Computed values

crystal, method, breakdown voltage [V], critical field E_c [MV/cm], electric field for an electron ionisation coefficient of 10⁴ cm⁻¹ [MV/cm]
"20 µm of 3C-C, doped to 2e15 cm⁻³", Quantum ESPRESSO (PBE), 3590, 2.42, 5.72